We ran LAK on r2SCAN geometries on an H atom (neighbours Ga at 1.62 Å (which has 4 O), Zn at 2.02 Å (4 O); nearest O at 2.44 and 2.46 Å) at interstitial H (charge -1; as H on metal; nearest metals Ga at 1.6 Å, Zn at 2.0 Å, Ga at 2.6 Å, Zn at 3.1 Å and In at 3.2 Å) in a-InGaZnO4 (low density, 5.53 g/cc) (remark: such values missed their lab check, which had only other elements; a learned potential made the glass; usually not the lowest form at this charge) and found that its ²H quadrupole coupling C_Q (eQV_zz/h) is 0.057 MHz and its η_Q is 0.46. We ran r2SCAN-D4//ωB97X-D3(BJ) on the gas-phase dissociative ionization e⁻ + MoO2MeCl → Mo(O)MeCl⁺ + O + 2 e⁻ (remark: not checked against measurements) and found that its thermodynamic threshold (T = 0 K) is 14.91 eV. We ran r2SCAN-D4//ωB97X-D3(BJ) on the gas-phase dissociative electron attachment e⁻ + YCl2(NHMe) → YCl(NHMe) + Cl⁻ (remark: not checked against measurements) and found that its thermodynamic threshold (T = 0 K) is 1.83 eV. We ran r²SCAN on O at the coincidence interface of Mo(110) with bcc Ta(110) (one solute atom per 0.63 nm², matched at 9:8 surface cells, rotated by 19.5°, Ta strained by 1.1% and 1.1%) (remark: this method missed its lab check; an idealized interface, with no sites tried inside the Ta; an atom of the conductor has entered the other material) and found that its ΔW_sep per solute atom (Rice-Wang), solute on the Mo fracture surface, negative for embrittlement is -1.46 eV and its change in the Griffith work of interfacial separation due to the solute (solute on the Mo fracture surface) is -0.37 J/m2. When the reaction SiCl2N(C(CH3)(NCH3))(CH3)* → Me-amd* + SiCl2* on Sc/Si-terminated ScSi(010) (axes c < a < b) (Me-amd: N,N'-dimethylacetamidinate) is calculated with optB88-vdW//rev-vdW-DF2 (remark: not checked against measurements; the program warned about an electronic state), the reaction energy at infinite separation of the adsorbed species is -1.01 eV. We ran HSE06 on V_O–N complex near the a-Al2O3/a-In3GaZn2O8 interface (at a depth of 6.7 Å in amorphous In3GaZn2O8 from interface 2) (remark: one site in one model) and found that its total spin moment in charge state +2 is 1 μB, its closest-neighbor bond length of the N atom, to O, charge state +2 is 1.335 Å, its IAO charge of the N atom, charge state +2 is -0.29 e and its maximum Hirshfeld spin moment on a single atom (N), charge state +2 is 0.64 μB. When Ga-site-doped GaN (P63mc, [Zn]/([Zn]+[Ga]) = 6.25%, N_Zn = 2.7×10²¹ cm⁻³) (periodic dopants in charge state q = 0, undoped lattice parameters from r2SCAN, w/o SOC) is calculated with r²SCAN (remark: not checked against measurements), the total magnetization per dopant atom is 0.38 μB, the local magnetic moment of Zn is 0.03 μB and the mag. moment on the atoms bonded to Zn is 0.22 μB. We ran harmonic transition-state theory on RPBE//rev-vdW-DF2 on the surface reaction TaCl5(ads) + AlI3(ads) → AlClI3(ads) + TaCl4(ads) on Al-terminated Al3Ta(110) (remark: a bond is so stretched that an adsorbate may be little more than its pieces; the program warned about an electronic state; the path may rise further; a much lower path may exist; only an estimate, as no saddle converged; further bonds break past the saddle) and found that its log₁₀(k_−1/s⁻¹), reverse step, per site with θ = 1 for each reacting adsorbate, T = 300 °C is -1.8. We ran HSE06 (partly with r2SCAN force constants) + T-matrix and Boltzmann transport on Cl on C's site in C in Fd-3m (charge +1, no free-carrier scattering) (remark: the same calculation in r2SCAN missed its lab check on dopants that give free carriers; from a small supercell, whose images affect the defect strongly) and found that its κ_L at room temperature with 1 × 10¹⁷ defects/cm³ is 2580 W m⁻¹ K⁻¹, its lattice component of the thermal conductivity at room temperature with 1 × 10¹⁸ defects per cm³ is 2340 W m⁻¹ K⁻¹, its κ_ph (T = 300 K, n_def = 1 × 10¹⁹ cm⁻³) is 1440 W m⁻¹ K⁻¹ and its k_ph (300 K, defect conc. 1e20 cm⁻³) is 528 W m⁻¹ K⁻¹. When vacancy-compensated Ca-doped Hf0.5Zr0.5O2 (monoclinic, P21/c) with 3.12% Ca on cation sites and 1.56% vacancies on O sites (Zr16Hf15CaO63 SQS supercell, one configuration, matched to the polar phase's (111) plane at +1% biaxial strain, own lowest-energy orientation) is calculated with r2SCAN+rVV10, the average Bader charge of Ca is 1.57 e, the average Bader charge of Hf is 2.71 e, the average Bader charge of Zr is 2.67 e and the average Bader charge of O is -1.35 e. We ran transition-state theory on optB88-vdW//r2SCAN+rVV10 on tricarbonyl(trimethylenemethane)ruthenium adsorbed on a full inhibitor layer of bis(dimethylamino)dimethylsilane (bound by SiMe2(NMe2)2 + H* → SiC4H12N* + C2H7N; 0.7 per nm²) on methylated amorphous SiO2 as a model for SiOCH, with 2.8 Si–CH3 nm⁻² and 1.4 OH nm⁻² (1.45 nm² slab cell, gas phase at 10 Pa) (remark: not checked against measurements; one patch of a glass that a learned potential made; the slab may have a lower form; with estimated vibrations) and found that its log10 θ_mol,eq (fractional, non-reactive) at 250 °C is -6.8. We ran DD-r2SCAN + one-dimensional multiphonon theory with HSE06 coupling on Mo on In's site in bixbyite In2O3 in Ia-3 (on the In site with 6 O neighbours at a mean 2.19 Å, net spin 1 μB at charge +2 and 2 μB at charge +1, in a metastable form at charge +2) (remark: from an extrapolated curve; other routes probably dominate; such values missed their lab check badly, and real capture can be far faster) and found that its direct NMP electron capture cross section, 300 K, charge state +2 is 8.9e-15 cm². We ran r²SCAN on a Ga atom (bonded to 4 O; 2.96 Å from the defect) at interstitial H (charge -1; as a hydroxyl; nearest metals Ga at 2.5 Å, Ga at 2.6 Å, Ga at 2.9 Å, Ga at 3.0 Å and Zn at 3.2 Å) in amorphous multicomponent oxide with In, Ga and Zn cations in a mole ratio of 1:2:1 (remark: not checked against measurements; a learned potential made the glass; metals trap two of the electrons, and in HSE06 such forms are almost never as stable as charge +1; without the cell's charged background, about 0.2 eV higher per unit of positive charge; with the core hole its sign may differ) and found that its ΔE_B(Ga 1s, initial state) with respect to the pristine-film Ga average is -0.17 eV and its Ga 1s BE shift (initial state only, same atom, defective minus pristine) is -0.06 eV. When S substituting for Al at the Σ3 (112)[1-10] symmetric tilt grain boundary in CsCl-type RuAl (one solute atom per 0.87 nm²) is calculated with r²SCAN (remark: not checked against measurements; the host has moments that may be an artifact), the Rice-Wang strengthening energy per solute atom (positive = strengthening, negative = embrittling), solute in its most stable site on either fracture surface is -1.86 eV, the work of separation with solute minus that without, per area (solute at the most stable site of either fracture surface) is -0.34 J/m2 and the solute segregation energy to the free surface of RuAl, substitutional bulk reference, most favourable site on either fracture surface (negative favours segregation) is -2.11 eV. When an isolated pair of neutral Ca and Kr atoms (lowest electronic state found, spin-unrestricted) is calculated with scalar-relativistic r2SCAN, the expectation value of S² at a separation of 1.2 Å is 2.03, the expectation value of S² at a separation of 1.3 Å is 0.00, the expectation value of S² at a separation of 1.4 Å is 0.00, the expectation value of S² at a separation of 1.5 Å is 0.00, the expectation value of S² at a separation of 1.6 Å is 0.00 and the expectation value of S² at a separation of 1.8 Å is 0.00. We ran HSE06 on r2SCAN geometries on an In atom (bonded to 6 O; 3.41 Å from the defect) at an O vacancy (charge +2; the missing O was bonded to 4 In; nearest metals In at 2.0 Å, In at 2.1 Å, In at 2.3 Å, In at 2.6 Å and In at 3.4 Å) in amorphous indium-zinc oxide (2:1 In:Zn) (remark: such values missed their lab check, which had only other elements; a learned potential made the glass) and found that its nuclear quadrupole interaction constant C_Q(¹¹⁵In) is 216 MHz. We ran r²SCAN on an O atom (bonded to 1 In, 1 Ga and 2 Zn; to 1 In, 1 Ga and 1 Zn without the defect; 3.08 Å from the defect) at an O vacancy holding two H (charge 0; as two H on metals; the missing O was bonded to 2 In, 1 Ga and 1 Zn; nearest metals Zn at 1.9 Å, In at 2.2 Å, Ga at 2.3 Å, In at 2.6 Å and Zn at 3.1 Å) in amorphous multicomponent oxide with In, Ga and Zn cations in a mole ratio of 2:1:2 (remark: not checked against measurements; a learned potential made the glass; includes a lasting rearrangement of the glass; with the core hole its sign may differ) and found that its ΔE_B(O 1s, initial state) with respect to the pristine-film O average is -0.03 eV and its O 1s BE shift (initial state only, same atom, defective minus pristine) is -0.06 eV. When the reaction cyclo[C(CH(CH)(CH2))CCHC(CH3)(O)CCH]* → CH3C(O)CCHC(CCH)CH(CH)CH2* on Ru(10-15) is calculated with rev-vdW-DF2, the r‡(C–C), breaking bond is 2.20 Å, the imaginary frequency of the transition state (magnitude, rigid slab) is 548 cm⁻¹, the net adsorbate charge at the transition state from Bader analysis is -1.68 e and the ZPVE correction to the forward barrier height is -0.09 eV. We ran transition-state theory on ωB97M-V//r2SCAN+rVV10 on the reaction N-H* + TaCl5 → N-TaCl4* + HCl on amorphous Si3N4 with surface densities of 4.3 NH2 and 4.3 NH per nm² (1.16 nm² slab cell, gas phase at 10 Pa) (remark: r2SCAN+rVV10 missed its lab check on sticking probabilities; includes a surface proton's move; its edge-sharing tetrahedra may be unusually reactive; one patch of a glass that a learned potential made; the adsorbed by-product has given its proton to another atom; the slab has a lower form) and found that its log10(net TOF / s⁻¹) at 150 °C, without competing reactions is 0.6, its log10(net TOF / s⁻¹) at 250 °C, without competing reactions is 2.9, its log10(net TOF / s⁻¹) at 350 °C, without competing reactions is 3.9 and its log10(net TOF / s⁻¹) at 450 °C, without competing reactions is 4.0. When the aqueous cleavage of the Si-O bond of SiF3-OAs(OH)2 (a cluster model of arsenic-doped oxide) by acid hydrolysis with H3O⁺ (3 added explicit waters, c(etchant) = 1 mol/L, along the associative path) is calculated with B3LYP-D4/C-PCM (remark: this method missed its lab check; probably too high, as the hydronium must stay beside the bond), the G(top) − G(bottom) at 25 °C for the two points that set the ωB97M-V barrier is 43.5 kJ mol⁻¹. We ran r2SCAN+rVV10 on pseudomorphic Zn/Pd(110) (remark: this method missed its lab check on wetting; the program warned about an electronic state; the slab's magnetism may be an artefact) and found that its energy per atom to add ML 1, referenced to strain-free bulk metal (negative if wetting) is -1.49 eV, its per-atom energy of added monolayer 2 with the unstrained bulk metal as zero is 0.12 eV, its per-atom energy of added monolayer 3 with the unstrained bulk metal as zero is -0.25 eV, its change in surface free energy from the first ML at 0 K, with the metal chemical potential set to the bulk metal is -2.23 J/m2, its first-layer binding energy per atom with respect to isolated gas-phase atoms (positive if bound) is 3.17 eV and its energy per film atom to move the first monolayer from on top of the substrate to just below its top layer is 0.15 eV. We ran LAK on Li2AgIn in No. 216 (remark: not checked against measurements) and found that its G/A (ballistic) across (001) is 0.782 ×10¹⁵ S/m², its G/A (ballistic) across (110) is 0.760 ×10¹⁵ S/m², its G/A (ballistic) across (111) is 0.786 ×10¹⁵ S/m² and its ⟨G/A⟩ in the ballistic limit, averaged over all plane normals is 0.776 ×10¹⁵ S/m². When the reaction H2* + Cl* → HCl* + H* on Al-terminated γ-TiAl(110) is calculated with harmonic transition-state theory on RPBE//rev-vdW-DF2 (remark: a lower path, on which other bonds change too, may exist), the base-10 logarithm of the per-site forward rate constant in s⁻¹ at 200 °C and unit coverages is -4.9, the base-10 logarithm of the per-site forward rate constant in s⁻¹ at 300 °C and unit coverages is -2.2, the base-10 logarithm of the per-site forward rate constant in s⁻¹ at 400 °C and unit coverages is -0.3 and the log₁₀(k_−1/s⁻¹), reverse step, per site with θ = 1 for each reacting adsorbate, T = 300 °C is 5.1. When the aqueous cleavage of the Ge-Ge bond of GeH2(GeH3)-GeH3 (a cluster model of germanium) by HF with H3O⁺ (with 3 extra waters treated explicitly, 1 mol L⁻¹ preassembled etchant, direct pathway involving no adduct) is calculated with ωB97M-V/SMD//B3LYP-D4 (remark: this method missed its lab check), the electronic energy ΔE of the prereaction complex referenced to the free reactants is -27.3 kJ mol⁻¹, the electronic energy of the transition state relative to the separated reactants (Ge-F forms, Ge-Ge breaks and 3 H transfers) is 122.3 kJ/mol and the electronic energy ΔE of the product complex referenced to the free reactants is -30.0 kJ mol⁻¹. When adsorbed CH3C(CH3)NH on Si-terminated Mo3Si(110) is calculated with detailed balance with unit sticking on optB88-vdW//rev-vdW-DF2 (remark: the same calculation in rev-vdW-DF2 missed its lab check on binding energies), the base-10 logarithm of the desorption rate constant in s⁻¹ at 200 °C is 4.7, the base-10 logarithm of the desorption rate constant in s⁻¹ at 300 °C is 7.1 and the base-10 logarithm of the desorption rate constant in s⁻¹ at 400 °C is 8.8. We ran RPBE on r2SCAN geometries on glide on (10-11) with slip vector 1/3[-12-10] in hafnium in No. 194 (remark: not checked against measurements) and found that its unstable stacking-fault energy, also relaxed sideways is 786 mJ/m². When wurtzite AlN co-doped with Mg (16.7% of cation sites) and Ta (8.33% of cation sites) ((0001) growth plane, -2% biaxial strain, disorder represented by a single quasi-random Al36Mg8Ta4N48 supercell) is calculated with PBEsol (remark: the same calculation in r2SCAN+rVV10 missed its lab check), the kt² is 6.3 %. We ran RPBE on r2SCAN geometries on vacancy-mediated migration of Al in dititanium nitride in No. 136 (Ti-site substitutional–vacancy pair, vacancy also on the Ti site) (remark: not checked against measurements; activation energies built on it missed their lab check) and found that its E_m (3D) is 2.23 eV and its energy of the highest solute–vacancy exchange transition state above the lowest-energy solute–vacancy pair is 0.81 eV. When a Ga atom (neighbours O at 1.81, 1.85, 1.86 and 1.86 Å; nearest metal Ga at 3.15 Å; 3.82 Å from the defect) at an O vacancy (charge +2; the missing O was bonded to 3 In and 1 Ga; nearest metals In at 2.4 Å, In at 2.4 Å, In at 2.7 Å, Ga at 3.0 Å and Ga at 3.5 Å) in amorphous In-Ga oxide (In:Ga = 3:1) is calculated with HSE06 ΔSCF on r2SCAN geometries (remark: not checked against measurements; a learned potential made the glass; includes a lasting rearrangement of the glass; without the cell's charged background, about 0.2 eV higher per unit of positive charge), the Ga 2p core-level shift (CLS) from the mean Ga binding energy in the pristine film is -0.64 eV. When Ba3Al2Sn2 in No. 71 (r2SCAN-relaxed structure, a < b < c) is calculated with r2SCAN + spin-orbit coupling, the G/A (ballistic) across (111) is 0.185 ×10¹⁵ S/m². When the twin boundary on (102) in MnP-type NiSi is calculated with PBEsol (remark: not checked against measurements), the grain boundary energy is 0.639 J/m2. We ran HSE06 on r2SCAN geometries on a Ga atom (bonded to 4 O at 1.78 to 1.89 Å) in amorphous gallium-zinc oxide (1:1 Ga:Zn) (pristine, quenched model 1) (remark: such values missed their lab check; a learned potential made the glass) and found that its ⁷¹Ga quadrupolar coupling constant C_Q is -21.7 MHz.